## amorphous phase of LaAlO3, one Kr atom, at the bottleneck in one periodic cell, closest contact 2.66 Å between Kr of the gas and O of the glass, opening centred 1.93 Å from the nearest atom of the undisturbed structure
rev-vdW-DF2 on r2SCAN+rVV10 geometries results
remark: not checked against measurements; a learned potential made the glass; bonds of the glass change
permeation energy barrier ΔE_perm (top of the easiest pathway through the glass, with the free gas as zero): 3.19 eV
migration barrier from the lowest-energy site to the highest saddle point on the most favorable path through the glass: 1.83 eV

## amorphous phase of Al3O3N, one triplet O2 molecule
r2SCAN on r2SCAN+rVV10 geometries results
remark: not checked against measurements; a learned potential made the glass; the search can miss sites where the gas takes an electron or reacts; for the intact gas, which may also react with the glass; may be too low, as a cell with no path isn't counted; in some cells the gas reacts beyond the saddle, or the gas is partly an ion, which semilocal DFT favours, or some of the gas's spin passes to the glass, or the barrier is only a lower bound for its path, or a lower path may be missing
gas permeation barrier, taken as the maximum insertion energy along the easiest path through the glass with respect to the free gas (median of 4 supercells): 4.81 eV

## amorphous phase of Na2Si2O5, one He atom
r2SCAN+rVV10 results
remark: not checked against measurements; a learned potential made the glass; in some cells the top is approximate, as no saddle converged
gas permeation barrier, taken as the maximum insertion energy along the easiest path through the glass with respect to the free gas (median of 5 supercells): 0.58 eV
gas permeation activation barrier with zero-point vibrational energy (free gas to the highest point on the easiest path through the amorphous matrix, median for 5 cells): 0.63 eV
median diffusion barrier over 5 cells (highest point on the lowest-barrier path through the glass, relative to the lowest-energy site): 0.61 eV
activation energy for diffusion with ZPE correction (peak of the most favourable route through the glass, measured from the lowest-energy site, median across 5 cells): 0.64 eV

## amorphous MgAl2O4, one Ar atom, at one cell's bottleneck, in a ring of 4 Al, 1 Mg and 5 O atoms, centred 1.36 Å from the nearest atom of the undisturbed glass, closest contact Ar to O 2.37 Å
r2SCAN+rVV10 results
remark: not checked against measurements; a learned potential made the glass; bonds of the glass change; a lower path may be missing
permeation energy barrier ΔE_perm (top of the easiest pathway through the glass, with the free gas as zero): 4.88 eV
migration barrier from the lowest-energy site to the highest saddle point on the most favorable path through the glass: 2.91 eV
ΔE_ZPE for the barrier to permeation: 0.04 eV

## amorphous phase of TiSi2O6, one NO molecule
rev-vdW-DF2 on r2SCAN+rVV10 geometries results
remark: not checked against measurements; a learned potential made the glass; the search can miss sites where the gas takes an electron or reacts; in some cells the top is approximate, as no saddle converged
gas permeation barrier, taken as the maximum insertion energy along the easiest path through the glass with respect to the free gas (median of 5 supercells): 0.82 eV

## borosilicate glass (Si30B8O72 model, Si:B = 15:4), one H2O molecule, at the bottleneck in one periodic cell, closest contact 1.78 Å between H of the gas and O of the glass, opening centred 2.09 Å from the nearest atom of the undisturbed structure
r2SCAN+rVV10 results
remark: not checked against measurements; the glass is a bond-switching model; what the saddle joins is unconfirmed; the barrier is only a lower bound for its path; a lower path may be missing
permeation energy barrier ΔE_perm (top of the easiest pathway through the glass, with the free gas as zero): 0.12 eV
migration barrier from the lowest-energy site to the highest saddle point on the most favorable path through the glass: 0.67 eV
ΔE_ZPE for the barrier to permeation: 0.13 eV

## amorphous phase of La2Si2O7, one Ar atom, at the bottleneck in one periodic cell, closest contact 2.69 Å between Ar of the gas and O of the glass, opening centred 1.72 Å from the nearest atom of the undisturbed structure
PBE0-D3(BJ) on r2SCAN+rVV10 geometries results
remark: not checked against measurements; a learned potential made the glass; bonds of the glass change; what the saddle joins is unconfirmed; the top is approximate, as no saddle converged
permeation energy barrier ΔE_perm (top of the easiest pathway through the glass, with the free gas as zero): 2.94 eV
migration barrier from the lowest-energy site to the highest saddle point on the most favorable path through the glass: 3.00 eV

## amorphous phase of Y2Si2O7, one triplet O2 molecule, at one cell's bottleneck, in a ring of 2 Y, 4 Si and 6 O atoms, centred 1.34 Å from the nearest atom of the undisturbed glass, closest contact O to O 2.39 Å
rev-vdW-DF2 on r2SCAN+rVV10 geometries results
remark: not checked against measurements; a learned potential made the glass; bonds of the glass change; the search can miss sites where the gas takes an electron or reacts; a lower path may be missing
permeation energy barrier ΔE_perm (top of the easiest pathway through the glass, with the free gas as zero): 2.40 eV
migration barrier from the lowest-energy site to the highest saddle point on the most favorable path through the glass: 2.15 eV

## OSG (SiCOH) with one methyl group per Si atom (modeled as Si22C22O33H66), one Cl2 molecule
PBE0-D3(BJ) on r2SCAN+rVV10 geometries results
remark: not checked against measurements; the glass is a bond-switching model; for the intact gas, which may also react with the glass; in some cells what the saddle joins is unconfirmed, or the barrier is only a lower bound for its path, or a lower path may be missing, or one of the path's saddles is unconfirmed, so the barrier may be too low, or the top is approximate, as no saddle converged
gas permeation barrier, taken as the maximum insertion energy along the easiest path through the glass with respect to the free gas (median of 5 supercells): 0.51 eV
median diffusion barrier over 5 cells (highest point on the lowest-barrier path through the glass, relative to the lowest-energy site): 0.89 eV

## amorphous phase of GeSe2, one Xe atom, at the bottleneck in one periodic cell, closest contact 3.16 Å between Xe of the gas and Se of the glass, opening centred 2.5 Å from the nearest atom of the undisturbed structure
PBE0-D3(BJ) on r2SCAN+rVV10 geometries results
remark: not checked against measurements; a learned potential made the glass; the top is approximate, as no saddle converged
permeation energy barrier ΔE_perm (top of the easiest pathway through the glass, with the free gas as zero): 1.07 eV
migration barrier from the lowest-energy site to the highest saddle point on the most favorable path through the glass: 1.46 eV

## bond-switching model of amorphous SiO2 at normal density, one NO molecule, at one cell's bottleneck, in a ring of 9 Si and 9 O atoms, centred 2.1 Å from the nearest atom of the undisturbed glass, closest contact N to O 2.42 Å
r2SCAN+rVV10 results
remark: not checked against measurements; the glass is a bond-switching model; the search can miss sites where the gas takes an electron or reacts
permeation energy barrier ΔE_perm (top of the easiest pathway through the glass, with the free gas as zero): 0.64 eV
migration barrier from the lowest-energy site to the highest saddle point on the most favorable path through the glass: 0.99 eV
ΔE_ZPE for the barrier to permeation: 0.05 eV

## amorphous GeS2, one CO molecule, at one cell's bottleneck, centred 2.21 Å from the nearest atom of the undisturbed glass, closest contact C to S 2.79 Å
r2SCAN+rVV10 results
remark: not checked against measurements; a learned potential made the glass
permeation energy barrier ΔE_perm (top of the easiest pathway through the glass, with the free gas as zero): 0.52 eV
migration barrier from the lowest-energy site to the highest saddle point on the most favorable path through the glass: 0.83 eV
ΔE_ZPE for the barrier to permeation: 0.04 eV

## amorphous SiO2 (OH/Si = 1/6, modeled as Si36O75H6), one Cl2 molecule, at one cell's bottleneck, in a ring of 11 Si and 11 O atoms, centred 2.07 Å from the nearest atom of the undisturbed glass, closest contact Cl to O 2.68 Å
r2SCAN on r2SCAN+rVV10 geometries results
remark: not checked against measurements; the glass is a bond-switching model; counted from a lower form of the glass; a lower path may be missing
permeation energy barrier ΔE_perm (top of the easiest pathway through the glass, with the free gas as zero): 2.46 eV
migration barrier from the lowest-energy site to the highest saddle point on the most favorable path through the glass: 2.35 eV

## a-SiOₓ (x = 1.75, Si40O70 model), one N2 molecule, at one cell's bottleneck, in a ring of 7 Si and 7 O atoms, centred 1.9 Å from the nearest atom of the undisturbed glass, closest contact N to O 2.51 Å
r2SCAN+rVV10 results
remark: not checked against measurements; the glass is a bond-switching model
permeation energy barrier ΔE_perm (top of the easiest pathway through the glass, with the free gas as zero): 1.21 eV
migration barrier from the lowest-energy site to the highest saddle point on the most favorable path through the glass: 1.46 eV
ΔE_ZPE for the barrier to permeation: 0.06 eV

## amorphous phase of ZrSiO4, one Ar atom, at one cell's bottleneck, in a ring of 5 Zr, 4 Si and 9 O atoms, centred 1.83 Å from the nearest atom of the undisturbed glass, closest contact Ar to O 2.57 Å
r2SCAN+rVV10 results
remark: not checked against measurements; a learned potential made the glass; bonds of the glass change
permeation energy barrier ΔE_perm (top of the easiest pathway through the glass, with the free gas as zero): 1.66 eV
migration barrier from the lowest-energy site to the highest saddle point on the most favorable path through the glass: 1.32 eV
ΔE_ZPE for the barrier to permeation: 0.02 eV

## hydrogenated amorphous silicon carbonitride (a-SiCN:H, 21 at.% H, Si46N32C26H28 cell), one NH3 molecule, at one cell's bottleneck, in a ring of 7 Si, 2 C and 5 N atoms, centred 1.33 Å from the nearest atom of the undisturbed glass, closest contact H to H 1.70 Å
r2SCAN+rVV10 results
remark: not checked against measurements; the glass is a bond-switching model; bonds of the glass change; for the intact gas, which may also react with the glass; counted from a lower form of the glass; a lower path may be missing
permeation energy barrier ΔE_perm (top of the easiest pathway through the glass, with the free gas as zero): 2.59 eV
migration barrier from the lowest-energy site to the highest saddle point on the most favorable path through the glass: 3.47 eV
ΔE_ZPE for the barrier to permeation: 0.14 eV

## amorphous phase of Ta2O5, one triplet O2 molecule, diffusion bottleneck in a single cell, its center 2.19 Å from the closest atom of the guest-free glass, closest contact d(O···O) = 2.29 Å
rev-vdW-DF2 on r2SCAN+rVV10 geometries results
remark: not checked against measurements; a learned potential made the glass; bonds of the glass change; the search can miss sites where the gas takes an electron or reacts; the gas only turns or shifts at the saddle; the top is approximate, as no saddle converged
permeation energy barrier ΔE_perm (top of the easiest pathway through the glass, with the free gas as zero): 2.15 eV
migration barrier from the lowest-energy site to the highest saddle point on the most favorable path through the glass: 1.97 eV